1. o-phase Hf₀.₅Zr₀.₅O₂ with W(001) top and bottom electrodes and 6.0 added O per nm², F on O's site (1.9 Å into the orthorhombic Hf0.5Zr0.5O2 from the electrode's outer plane that the polarization points away from; nearest its centre are F at 0.0 Å, Hf at 2.2 Å and W at 2.3 Å) in a stack: PBEsol on r2SCAN geometries (remark: atoms' shifts narrowly missed their lab check; one small model of the interface; the stack has a lower, rebuilt form) defect-induced initial-state O 1s CLS of a single atom at 2.9 Å from the centre of the defect 0.15 eV, defect-induced initial-state W 4f CLS of a single atom at 3.1 Å from the centre of the defect -0.23 eV, defect-induced initial-state O 1s CLS of a single atom at 3.1 Å from the centre of the defect 0.12 eV, defect-induced initial-state W 4f CLS of a single atom at 3.4 Å from the centre of the defect 0.06 eV, defect-induced initial-state O 1s CLS of a single atom at 3.5 Å from the centre of the defect 0.03 eV, defect-induced initial-state W 4f CLS of a single atom at 3.7 Å from the centre of the defect 0.00 eV
2. amorphous indium gallium zinc oxide with an atomic ratio of In:Ga:Zn = 1:1:4, O atom (neighbours Zn at 1.93 Å (which has 4 O), Zn at 1.95 Å (4 O), Zn at 1.99 Å (4 O), Zn at 2.03 Å (3 O); 2.96 Å from the defect) at an O vacancy (charge 0; the missing O was bonded to 1 In, 1 Ga and 1 Zn; nearest metals In at 1.1 Å, Zn at 1.8 Å, Ga at 2.9 Å, Zn at 3.1 Å and Zn at 3.3 Å): HSE06 ΔSCF on r2SCAN geometries (remark: not checked against measurements; a learned potential made the glass) E_B(O 1s) − ⟨E_B(O 1s, defect-free film)⟩ 0.14 eV
3. nitrogen replacing one host atom in the outermost plane of the ruthenium (101̄1) surface, structural relaxation displaces nitrogen from the site: rev-vdW-DF2 h_N above the clean-surface top atomic plane 0.24 Å, shift of N from its lattice site 1.95 Å, nearest-neighbor N–Ru distance 1.96 Å, Bader effective charge of N -0.90 e, maximum relaxation distance of any host atom 0.08 Å
4. OH-terminated a-MoO₃ (4.1 OH/nm²) as a model for molybdenum native oxide, reaction [C6H6N]* + MoO2Cl2 → Cl* + [C6H6N]MoO2Cl at a full inhibitor layer of aniline (bound by aniline + OH* → C6H6N* + H2O; 2.7 per nm²), surface cell area 1.46 nm², p = 10 Pa: transition-state theory on rev-vdW-DF2//r2SCAN+rVV10 (remark: not checked against measurements; an unconfirmed saddle; one patch of a glass that a learned potential made; with estimated vibrations) log10 of the site-normalised net rate (s⁻¹) at 250 °C, parallel reactions not considered -6.6, log10 of the site-normalised net rate (s⁻¹) at 400 °C, parallel reactions not considered -5.3, log10 of the site-normalised net rate (s⁻¹) at 550 °C, parallel reactions not considered -4.5
5. process HF + Sn(OH)₂(CH₃)(OSn(OH)₃) → Sn(OH)₃(CH₃) + SnF(OH)₃ in the aqueous phase, non-ionized species at 1 mol·L⁻¹ in pure water, solvent not modeled explicitly: ωB97M-V/SMD//B3LYP-D4 (remark: checked against only a few measurements; the continuum hydrates HF too weakly) reaction Gibbs energy Δ_rG at 25 °C -31.3 kJ/mol, electronic reaction energy -9.3 kJ/mol
6. gas-phase dissociative ionization e⁻ + SnH2Me → SnH2 + CH3⁺ + 2 e⁻: B2GP-PLYP-D3(BJ)//ωB97X-D3(BJ) (remark: not checked against measurements) thermochemical threshold at 0 K 11.44 eV
7. Si nitride Si-N bond cleavage by H₃PO₄ + H₃O⁺ (SiF₃-NHSiH₃ cluster, water as solvent), 3 additional explicit water molecules, 1 M preassociated etchant, associative pathway: LC-ωPBE-D3(BJ)/SMD//B3LYP-D4 (remark: this method missed its lab check) ΔG‡ of TS4 measured from the separated reactants at 25 °C (Si–N scission and H transfer) 13.4 kJ/mol, Gibbs free energy of the product complex relative to the separated reactants at 25 °C -46.1 kJ/mol
8. aqueous [SiF3(OH)3]²⁻, octahedral, singlet: ωB97M-V/SMD//B3LYP-D4 with 12 explicit outer waters total outer-water charge (IAO) -0.60 e
9. solid Tl(Me)3, molecular crystal, space group P-1: rev-vdW-DF2 (remark: this method missed its lab check on differences between like compounds; melting and decomposition are ignored; this method overstates metal-organics' vapor pressures, on average over tenfold; this functional's sublimation energies depend on the pseudopotentials) vapour pressure at -75 °C expressed as log₁₀(p/Pa) -0.9, vapour pressure at -25 °C expressed as log₁₀(p/Pa) 2.3, vapour pressure at 25 °C expressed as log₁₀(p/Pa) 4.3, sublimation temperature at 1 Torr vapor pressure 245 K
10. amorphous indium gallium zinc oxide with an atomic ratio of In:Ga:Zn = 1:4:1, Zn atom (bonded to 4 O; to 5 O without the defect; 3.74 Å from the defect) at an O vacancy holding one H (charge +1; as H on metal; the missing O was bonded to 3 Ga; nearest metals Ga at 1.8 Å, Ga at 2.3 Å, Ga at 2.8 Å, Ga at 3.0 Å and Ga at 3.1 Å): LAK on r2SCAN geometries (remark: such values missed their lab check; a learned potential made the glass) ⁶⁷Zn NQCC (C_Q) -8.2 MHz
11. bare C54-TiSi2(001), MoOF4 adsorbed, 1.57 nm² cell: transition-state theory on optB88-vdW//r2SCAN+rVV10 (remark: not checked against measurements; a lower, reacted state exists; the slab has a lower form) E_a(molecular desorption, 250 °C) in the Arrhenius rate law 2.58 eV, base-10 logarithm of the rate constant for desorption of the intact molecule in s⁻¹ at 150 °C -14.1, base-10 logarithm of the rate constant for desorption of the intact molecule in s⁻¹ at 250 °C -8.2, base-10 logarithm of the rate constant for desorption of the intact molecule in s⁻¹ at 350 °C -4.2, base-10 logarithm of the rate constant for desorption of the intact molecule in s⁻¹ at 450 °C -1.4
12. gas-phase dissociative electron attachment e⁻ + WCl5(OMe2) → WCl4(OMe2) + Cl⁻: r2SCAN-D4//ωB97X-D3(BJ) (remark: not checked against measurements) thermochemical threshold at 0 K -0.60 eV
13. SiH₄/PtSi(011), Si-terminated, axes b < a < c: RPBE//rev-vdW-DF2 (remark: the same calculation in rev-vdW-DF2 missed its lab check) E_ad (negative = bound) 0.13 eV
14. gaseous HfFCl⁻, doublet, anion of: chlorofluorohafnium: ωB97X-D3(BJ) Hf partial atomic charge (Hirshfeld) -0.24 e, F partial atomic charge (Hirshfeld) -0.36 e, Cl partial atomic charge (Hirshfeld) -0.41 e, Hirshfeld spin population ρ_spin(Hf) 0.99, Hirshfeld spin population ρ_spin(F) 0.00, Hirshfeld spin population ρ_spin(Cl) 0.01
15. amorphous indium gallium zinc oxide with an atomic ratio of In:Ga:Zn = 3:1:2, In atom (with a share of the trapped electrons; neighbours O at 2.08, 2.12, 2.19, 2.20 and 2.34 Å; nearest metal Ga at 3.07 Å; 2.19 Å from the defect) at an O vacancy holding one H (charge -1; as H on metal; the missing O was bonded to 3 In; nearest metals In at 1.5 Å, In at 2.2 Å, Ga at 2.5 Å, In at 2.7 Å and In at 3.5 Å): LAK on r2SCAN geometries (remark: such values missed their lab check, which had only other elements; a learned potential made the glass; it may ionize in a larger cell; metals trap two of the electrons, and in HSE06 such forms are almost never as stable as charge +1; includes a lasting rearrangement of the glass) C_Q(¹¹⁵In) -275 MHz, η (EFG) 0.40
16. the gas-phase dissociative electron attachment e⁻ + TaF3(NH2) → TaF2(NH2) + F⁻: B2GP-PLYP-D3(BJ)//ωB97X-D3(BJ) (remark: not checked against measurements) thermochemical threshold at 0 K 2.40 eV
17. the gas-phase dissociative electron attachment e⁻ + GeMe3(tBu) → GeMe3⁻ + tBu: PBE0-D3(BJ)//ωB97X-D3(BJ) (remark: not checked against measurements) thermochemical threshold at 0 K 1.79 eV
18. gaseous Mo(NH3), name: amminemolybdenum: ωB97M-V//ωB97X-D3(BJ) (remark: the ion is at best metastable) Mo 5s character of the excess-electron orbital in the relaxed anion 71 %, N 2s character of the excess-electron orbital in the relaxed anion 4 %, excess-electron orbital weight outside the occupied free-atom shells (relaxed anion) 19 %, √⟨r²⟩ of the excess-electron orbital at the anion's equilibrium structure 3.5 Å
19. two-atom system of uncharged V and Ir in free space, lowest-energy electronic solution found, classical scattering integral over the repulsive part of the pair potential, energy as E_CM: scalar-relativistic LDA (remark: not checked against measurements) momentum-transfer cross section at 100 eV 3.91 Å², momentum-transfer cross section at 300 eV 2.62 Å², momentum-transfer cross section at 1000 eV 1.53 Å², momentum-transfer cross section at 3000 eV 0.836 Å²
20. dissociative electron attachment to gas-phase MoH₂F₂ yielding F⁻ and MoH₂F: PBE0-D3(BJ)//ωB97X-D3(BJ) (remark: not checked against measurements; a ground state's spin is unsure) thermochemical threshold at 0 K 2.03 eV
21. a-SiO₂ with a surface OH coverage of 4.1 per nm², reaction O-H* + RuO4 → O-RuO3(OH)* at a full inhibitor layer of butyl(dimethylamino)dimethylsilane (bound by SiMe2(nBu)(NMe2) + H* → SiC6H15* + C2H7N; 2.1 per nm²), surface cell area 1.45 nm², p = 10 Pa: transition-state theory on optB88-vdW//r2SCAN+rVV10 (remark: not checked against measurements; one patch of a glass that a learned potential made; the product can fall back, so it assumes a further step that takes 1 s; the slab has a lower form; with estimated vibrations) log10 of the site-normalised net rate (s⁻¹) at 150 °C, parallel reactions not considered -21.5, log10 of the site-normalised net rate (s⁻¹) at 250 °C, parallel reactions not considered -19.7, log10 of the site-normalised net rate (s⁻¹) at 350 °C, parallel reactions not considered -18.5
22. NiAl in Pm-3m, dissolved Cu, rich limits set by the pure elements or spontaneous vacancies, ignoring other compounds: RPBE on r2SCAN geometries (remark: the same calculation in r2SCAN missed its lab check; this route is in doubt) equilibrium E_a for Ni-vacancy-assisted diffusion from the ground-state site, Ni-rich 4.38 eV, equilibrium activation energy for diffusion by the Ni vacancy mechanism, relative to its most stable site (Al-rich limit) 2.42 eV
23. gas-phase diatomic SeCl dissociating to Se + Cl: PBE0-D3(BJ)//ωB97X-D3(BJ) (remark: not checked against measurements) bond strength (BDE, 0 K) 2.82 eV
24. c-C(CF₃)CHC(CF₃)OSiO/Cu(111): rev-vdW-DF2 adsorbate net charge from Bader charge analysis 0.09 e, adsorption-induced work function shift Δφ for a surface area of 1.41 nm² per adsorbate 0.02 eV, largest harmonic frequency of the adsorbed species 3154 1/cm